Calculated properties

1. cubic vanadium nitride (100)/fcc copper(100) junction, lattice match 2: r2SCAN+rVV10 work of separation (WoS) 1.78 J m⁻², smallest cross-interface atomic separation 2.05 Å, junction contact potential -0.761 eV
2. Pmc21 InGaN2(100) [wurtzite (11-20)] on F-43m AlP(110): r2SCAN+rVV10 work of separation (WoS) 1.81 J m⁻², smallest cross-interface atomic separation 1.77 Å, interface dipole barrier -1.37 eV
3. 3C-Ag(111)/orthorhombic BaAg2(011) junction: r2SCAN+rVV10 work of separation (WoS) 1.47 J m⁻², smallest cross-interface atomic separation 2.73 Å, junction contact potential 2.21 eV
4. tetragonal tungsten monoboride (001)/hexagonal tantalum diboride (10-12) junction: r2SCAN+rVV10 work of separation (WoS) 4.10 J m⁻², smallest cross-interface atomic separation 1.86 Å, junction contact potential 0.560 eV